Computed values

PBEsol predicts that MgZnSeS in P1 (+2.4% biaxial strain in the (001) plane) has a mean atomic volume of 22 Å3/atom.
r²SCAN predicts that LiScAuAl in #216 has a mean atomic volume of 16 Å3/atom.